First-principles data

Calculations on the point defect V_N in β-Si3N4 (charge 0, spin 1/2, on the N site with 3 Si at a mean 1.73 Å, about Cs symmetry, nucleus: Si with 3 N at 1.73 to 1.74 Å, with the most spin) with DD-PBE0 on HSE06 geometries yield an integrated spin magnetization in the atom's Voronoi volume of 0.444 electrons.